formula & system & method & remark & stable charge with the Fermi level at the VBM of amorphous InGaZnO4 [e] & stable charge with the Fermi level at the CBM of amorphous InGaZnO4 [e] \\
\hline
V_O + 2 N (replacing 2 O beside the vacancy) near the a-InGaZnO4/a-SiO2 interface (model no. 2) & 0.4 Å into the amorphous SiO2 from interface 1 & HSE & one site in one model; shallow levels aren't counted; a nearby site is lower; a lower state of another sort isn't counted; includes a wider rearrangement of the stack & 1 & 0.00 \\
O vacancy with added N near the amorphous Al2O3/amorphous InGaZnO4 interface & 2.0 Å into the amorphous Al2O3 from interface 2 & HISS & one site in one model; shallow levels aren't counted; its depth differs with its charge & 3 & -1 \\